Q: What does rev-vdW-DF2 give for the band of the up-and-down vibration of H bonded to three Ru (one mode per cell) at the reacting site before the step NMe2* + H* → HNMe2 (earlier: HNMe2 dissociates at a bond to H) on clean (0001) surface of ruthenium (1.0 nm² cell) (remark: not checked against measurements)?
A: The IR intensity per cell with the field normal to the surface is 0.0 km/mol.

Task: estimate the DFT-PBEsol result for the band of the rock of CH3 bonded to N (the 2nd highest in wavenumber of 3 such; 2 modes per cell) at the reacting site before the step O-Hf(C5H5)(NMe2)2* → O-HfH(C5H5)(NMe2)* + MeN=CH2 (earlier: HfCp(NMe2)3 binds at O-H and loses NMe2 as HNMe2) on α-cristobalite SiO2(101) with 4.9 single silanols per nm² (1.6 nm² cell) (remark: not checked against measurements).
Answer: IR intensity per cell with the field normal to the surface 82 km/mol